Compound & Space group & System & Theory & Remark & Result \\
\hline
Ir migration along the Σ5 (210)[001] symmetric tilt grain boundary in fcc Rh & - & - & RPBE & the same calculation in r2SCAN missed its lab check & ΔE_sub of Ir relative to the most stable Ir state there 0.00 eV; energy of substitutional Ir paired with an Rh-site vacancy, relative to the lowest-energy Ir state there 1.05 eV; energy of interstitial or interstitialcy Ir above the most favourable Ir configuration there 1.08 eV \\
gaseous VOCl2I & - & - & ωB97X-D3(BJ) & - & molecular dipole moment 0.87 D \\
amorphous Cu50Zr50 with one Zr atom replaced by B & - & averaged over sites & r2SCAN & a learned potential made the glass & Bader effective charge of B, positive for electron loss -1.22 e; B Bader volume 12.9 Å3; local magnetic moment of B 0 Bohr magnetons; distance between B and the closest atom 2.06 angstrom \\
F-terminated m-HfO2(-111) (18.3 F nm⁻²) & - & surface Hf atom (bonded to 4 F and 4 O; 2.2 Å below the adsorbate-free surface's top heavy atom) beside intact adsorbed W(CO)6, adsorbate coverage of 0.76 per nm² & r2SCAN on r2SCAN+rVV10 geometries & the surface is metastable, as it has a lower form; a bond of the surface opens & initial-state Bader charge of Hf (no core hole) 2.73 e \\
an O vacancy with added N near the interface of amorphous HfO2 on amorphous SiO2 & - & 2.0 Å into the amorphous HfO2 from interface 1 & HISS & one site in one model; a metastable level in HSE06; the same calculation in HSE06 missed its lab check & thermodynamic transition level ε(+2/+1) relative to the valence band maximum of amorphous HfO2 2.14 eV; thermodynamic transition level ε(+1/0) relative to the valence band maximum of amorphous HfO2 2.18 eV; thermodynamic transition level ε(0/-1) relative to the valence band maximum of amorphous HfO2 1.77 eV \\
N_O point defect close to the interface of amorphous Al2O3 on amorphous InGa3Zn2O8 & - & 4-coordinated site (all Al) in amorphous Al2O3, 5.2 Å away from interface 1 & HISS & one site in one model; a metastable level in HSE06; includes a wider rearrangement of the stack; not converged with the cell's size; the same calculation in HSE06 missed its lab check & thermodynamic transition level ε(+5/+4) relative to the valence band maximum of amorphous InGa3Zn2O8 2.63 eV; thermodynamic transition level ε(+4/+3) relative to the valence band maximum of amorphous InGa3Zn2O8 1.40 eV; thermodynamic transition level ε(+2/+1) relative to the valence band maximum of amorphous InGa3Zn2O8 2.31 eV \\
Si0.5Ge0.5(100) (2×1), H-capped on every dimer atom, with 6.5 nm⁻² of the H exchanged for F & - & recoil ejection of F from the surface, F knocked outward at 0° to the surface normal, no atom higher, 1 F-Si bond to the substrate, 1.22 nm² supercell at 0 K & r2SCAN & not checked against measurements & E_removal (neutral F to infinite separation, unrelaxed) 6.68 eV \\
amorphous indium gallium zinc oxide with an atomic ratio of In:Ga:Zn = 10:1:1 & - & Zn atom (bonded to 4 O; 3.59 Å from the defect) at an O vacancy holding one H (charge -1; as H on metal; the missing O was bonded to 2 In and 1 Ga; nearest metals In at 1.6 Å, In at 2.1 Å, Ga at 2.4 Å, Zn at 3.6 Å and In at 3.9 Å) & HSE06 on r2SCAN geometries & such values missed their lab check; a learned potential made the glass; it may ionize in a larger cell; metals trap two of the electrons, and in HSE06 such forms are almost never as stable as charge +1 & QCC C_Q for Zn-67 -27.7 MHz \\
bixbyite Y2O3 & - & fluorine-fluorine pair (FO–FO), charge +1, spin 1/2, about C1 symmetry, nucleus: Y with 6 O at 2.28 to 2.33 Å, 3.89 Å from the atom with the most spin & r2SCAN on HSE06 geometries & hardly checked against measurements for such a metal; this charge is never the stable one; the orbital term is left out, and may be large; the isotropic part lacks core polarization & ⁸⁹Y isotropic hyperfine coupling constant -17.6 MHz; anisotropic ⁸⁹Y hyperfine parameter b (A∥ = a + 2b) -1.10 MHz \\
the aqueous reaction HOCl + SiH(OH)2(SiH3) → HCl + SiH(OH)2(OSiH3) & - & undissociated molecules at 1 mol/L in pure water, no explicit solvent & PBE0-D3(BJ)/SMD//B3LYP-D4 & checked against only a few measurements & ΔG_rxn at 25 °C -439.8 kJ mol⁻¹ \\
hydroxylated α-Al2O3(0001) with 5.1 terminal and 5.1 bridging OH per nm² & - & reaction O-H* + GaMe3 → O-GaMe2* + CH4 (first ligand exchange), 1.37 nm² surface cell & r2SCAN+rVV10 & - & new Ga-O bond length in the product 2.03 angstrom \\
reactant complex of the gas-phase addition MoO2(acac)2 + BCl3 → MoO(BCl2O)(acac)2Cl & - & singlet; acac: acetylacetonate & ωB97X-D3(BJ) (ωB97X-V for some structures) & - & ΔS with respect to the free reactants at 298 K and 1 bar -187.6 J/(mol K) \\
Pd_Ti point defect 1.3 Å beneath the Al-terminated (110) surface of γ-TiAl & - & orientation given in four-atom-cell notation & BEEF-vdW on rescaled rev-vdW-DF2 geometries & the same calculation in rev-vdW-DF2 missed its lab check on pure metals & Pd_Ti defect formation energy with chemical potentials from solid Pd and solid Ti -0.54 eV; ΔE_seg (this site minus the equivalent site at 4.2 Å depth) -0.21 eV \\
Al3Pd2 & P-3m1, no. 164 & D5₁₃, shear plane (10-11), shear direction [-12-10], other five stress components held at zero & r2SCAN & the indices depend on the axes' setting, which may be turned 180° about c from the usual one & strain perpendicular to the slip plane at a shear strain of 1.4% 0.0 %; strain perpendicular to the slip plane at a shear strain of 3.5% 0.0 %; strain perpendicular to the slip plane at a shear strain of 7% 0.0 %; strain perpendicular to the slip plane at a shear strain of 10.5% 0.0 %; strain perpendicular to the slip plane at a shear strain of 14% 0.0 %; strain perpendicular to the slip plane at a shear strain of 17.5% 0.0 % \\
HfZrO4 & Pc & C on O's site next to interstitial H, on the O site with 2 Hf + 2 Zr neighbours at a mean 2.19 Å, net spin 1 μB at charge -2 and 0 μB at charge -3, in a metastable form at charge -2 & r2SCAN + one-dimensional multiphonon theory with HSE06 coupling & one charge is never the lowest (negative U); the host also self-traps holes; from an extrapolated curve; other routes probably dominate; such values missed their lab check badly, and real capture can be far faster & hole-capture cross section of the -3 charge state at 300 K, direct multiphonon process 6.7e-20 cm² \\
amorphous SiO2 with 4.1 OH per nm² & - & band of the O-C stretch of CH3 bonded to O (mixed with the Si-O stretch of O bonded to C and Si; 3 modes per cell) at the reacting site after the step O-H* + Si(nPr)(OMe)3 → O-Si(OMe)3* + C3H8, 1.5 nm² cell & rev-vdW-DF2 & one small patch, and a learned potential made the glass; the product may have lower forms & average length of the stretching bonds 1.442 angstrom \\
amorphous Ga-Zn oxide (Ga:Zn = 2:1) & - & 48 Ga atoms, defect-free, quenched sample 7 & LAK on r2SCAN geometries & such values missed their lab check; a learned potential made the glass & mean absolute C_Q(⁷¹Ga) (all sites) 16.7 MHz; average magnitude of C_Q(⁷¹Ga) for the 42 Ga atoms bonded to 4 O 16.4 MHz; average magnitude of C_Q(⁷¹Ga) for the 6 Ga atoms bonded to 5 O 18.8 MHz \\
amorphous In-Ga oxide (In:Ga = 1:1) & - & O atom (neighbours Ga at 1.85 Å (which has 4 O), In at 2.15 Å (5 O), In at 2.22 Å (6 O), In at 2.23 Å (5 O); 1.47 Å from the defect) at an O vacancy (charge +2; the missing O was bonded to 3 In and 1 Ga; nearest metals In at 2.0 Å, In at 2.1 Å, Ga at 2.3 Å, In at 2.5 Å and Ga at 3.3 Å), 1 eV broadening, energy scale calibrated to ZnO's measured peak & r2SCAN with half a core hole & not checked against measurements; a learned potential made the glass & O K-edge absorption cross section at the 1st of 3 peaks 1.16 Mb; σ_peak (O K-edge, 2nd of 3 peaks) 1.02 Mb; O K-edge absorption cross section at the 3rd of 3 peaks 0.66 Mb \\
amorphous In-Ga-Zn oxide (In:Ga:Zn = 4:1:1) & - & In atom (bonded to 5 O; 1.79 Å from the defect) at an O vacancy with one H 3.5 Å away (charge -1; as H on metal; the missing O was bonded to 2 In and 1 Ga; the metals nearest to the vacant site are In at 1.7 Å, In at 1.8 Å, In at 2.1 Å, In at 3.0 Å and In at 3.6 Å) & r2SCAN & such values missed their lab check, which had only other elements; a learned potential made the glass; it may ionize in a larger cell; metals trap two of the electrons, and in HSE06 such forms are almost never as stable as charge +1 & quadrupole coupling constant C_Q of ¹¹⁵In 122 MHz; quadrupolar asymmetry 0.78 \\
gaseous TeCl(OiPr) & - & name: chloro(isopropoxo)tellurium & binary-encounter-Bethe (BEB) theory on G0W0 levels//ωB97X-D3(BJ) & not checked against measurements & total ionisation cross section σ_ion for 70 eV electrons 19.0 Å²; total ionisation cross section σ_ion for 100 eV electrons 18.2 Å²; total ionisation cross section σ_ion for 200 eV electrons 14.1 Å²; total ionisation cross section σ_ion for 500 eV electrons 8.16 Å²; total ionisation cross section σ_ion for 1000 eV electrons 4.91 Å² \\
diffusion of the pair of substitutional Cr and a vacancy on Al sites along the Σ3 (111)[1-10] symmetric tilt grain boundary in CsCl-type IrAl & - & - & RPBE & not checked against measurements & Em along [1-10] 1.21 eV; Em along [11-2] 1.21 eV; migration barrier along the easiest direction, referenced to bulk -2.02 eV; migration barrier in the easiest direction minus the bulk's, plus the segregation energy -0.67 eV \\
(Ge, Ce)-codoped t-ZrO2 (P42/nmc) with dopants on 6.25% and 6.25% of cation sites, respectively & - & 0 GPa, Zr28Ge2Ce2O64 quasirandom supercell, single configuration & r2SCAN+rVV10 & not checked against measurements & smallest pseudocubic lattice constant 5.103 angstrom; intermediate pseudocubic lattice parameter 5.135 angstrom; max(apc, bpc, cpc) 5.136 angstrom \\
gaseous TiCl4(py) & - & name: tetrachloro(pyridine)titanium & G0W0@ωB97X-D3(BJ)//ωB97X-D3(BJ) & not checked against measurements & ionisation energy of occupied level 19, counted from the highest, degenerate levels grouped 18.7 eV; ionisation energy of occupied level 20, counted from the highest, degenerate levels grouped 21.5 eV; ionisation energy of occupied level 21, counted from the highest, degenerate levels grouped 24.2 eV; ionisation energy of occupied level 22, counted from the highest, degenerate levels grouped 24.6 eV; ionisation energy of occupied level 23, counted from the highest, degenerate levels grouped 24.8 eV; ionisation energy of occupied level 24, counted from the highest, degenerate levels grouped 25.0 eV \\
Si & - & nitrogen-selenium pair (NSi–SeSi), charge 0, spin 1/2, about C3v symmetry, nucleus: N with 3 Si at 1.83 Å, part of the defect, 4.56 Å from the atom with the most spin & DD-PBE0 on HSE06 geometries & the cell is far too small for this state; sensitive to the k-mesh & isotropic part of the nitrogen-14 hyperfine tensor 23.3 MHz; ¹⁴N anisotropic hyperfine constant b (A∥ = a + 2b) 0.48 MHz; ¹⁴N nuclear quadrupole coupling constant -3.31 MHz; spin-up minus spin-down electron count in the atom's Voronoi cell 0.018 electrons \\
anatase TiO2 & - & substitutional cobalt on the titanium site (CoTi), charge -2, spin 3/2, about C2 symmetry, nucleus: Ti with 6 O at 1.83 to 2.00 Å, 3.76 Å from the atom with the most spin, mean of 2 alike & DD-PBE0 on HSE06 geometries & hardly checked against measurements for such a metal & ⁴⁷Ti isotropic hyperfine coupling constant -0.32 MHz; ⁴⁷Ti anisotropic hyperfine coupling b (A∥ = a + 2b) -0.17 MHz \\
bilayer of H-MoSeTe (Te-Mo-Se from the bottom) on H-MoSeTe (Se-Mo-Te from the bottom) sliding from AbA BcB to AbA CaC stacking & - & sites labeled bottom to top, uppercase for anions and lowercase for cations & rev-vdW-DF2 & not checked against measurements; sensitive to the choice of valence shells & interlayer binding energy 22.20 meV Å⁻²; interlayer sliding barrier 17.59 meV per unit cell; barrier height per unit area along the sliding path 1.748 meV Å⁻²; ideal interlayer shear strength 448 MPa \\
the reaction Ru(C6H6)(chd)* → Ru(chd)* + C6H6* on Al-terminated RuAl(100) precovered with 22.3 Ru per nm² & - & 1.61 nm² cell, chd: 1,3-cyclohexadiene & r2SCAN+rVV10//rev-vdW-DF2 & the same calculation in rev-vdW-DF2 missed its lab check on clean surfaces' barriers; the saddle has no imaginary mode on a rigid slab; the program warned about an electronic state; the search may have missed a lower arrangement of the layer; an earlier saddle may be higher & transition-state energy relative to the gas-phase reactant -6.69 eV \\
amorphous In-Zn oxide (In:Zn = 1:5) & - & O atom (neighbours Zn at 2.07 Å (which has 3 O), Zn at 2.11 Å (5 O), Zn at 2.11 Å (4 O), Zn at 2.14 Å (4 O), In at 2.24 Å (6 O); 2.58 Å from the defect) at an O vacancy (charge 0; the missing O was bonded to 4 Zn; nearest metals Zn at 1.7 Å, Zn at 1.7 Å, Zn at 1.8 Å, Zn at 2.4 Å and Zn at 3.2 Å) & r2SCAN with a full core hole & such values missed their lab check; a learned potential made the glass & O K-edge onset energy relative to that of the same atom in the defect-free cell -0.31 eV; O K-edge XAS centroid shift vs. the same atom in the defect-free structure -0.23 eV \\
gallium zinc oxide (amorphous, 1 Ga per 2 Zn) & - & Zn atom (bonded to 3 O; to 4 O without the defect; 2.22 Å from the defect) at an O vacancy (charge 0; the missing O was bonded to 4 Zn; nearest metals Zn at 1.5 Å, Zn at 1.6 Å, Zn at 1.9 Å, Zn at 2.2 Å and Zn at 3.1 Å) & r2SCAN & not checked against measurements; a learned potential made the glass; with the core hole its sign may differ & initial-state contribution to the Zn 1s binding energy shift from the average over Zn atoms in the defect-free film 0.99 eV; defect-induced initial-state shift in the Zn 1s binding energy of the same atom 0.80 eV \\
threefold-coordinated Si atom with one dangling bond and three C neighbours, near the interface between SiO2 and the polar (0001) and (000-1) faces of 4H-SiC (model no. 3) & - & 0.6 Å into the 4H-SiC from interface 1, the Si face, (0001), of 4H-SiC against SiO2, total charge 0, reaction: Si• + HF → Si-F + H & HSE06 & one path at one site in one model; the released atom ends up bonded, not free; not checked against measurements & Ea (forward) 1.19 eV; reverse energy barrier 3.76 eV; energy of reaction (final minus initial state) -2.57 eV \\
gaseous SiO2 & - & name: silicon dioxide & binary-encounter-Bethe (BEB) theory on G0W0 levels//ωB97X-D3(BJ) & this method missed its lab check & peak total electron-impact ionisation cross-section 5.74 Å² \\
missing W atom near the interface between an amorphous HfO2 overlayer and monolayer WSe2 & - & 3.2 Å inside the 1L-WSe2 from interface 2, site with 6 bonds to Se & HISS & one site in one model; the carrier is trapped on other atoms nearby; not converged with the cell's size; a broken-symmetry spin state; the same calculation in HSE06 missed its lab check & effective correlation energy U_eff at charge state -2 0.33 eV; effective correlation energy U_eff at charge state -3 0.41 eV \\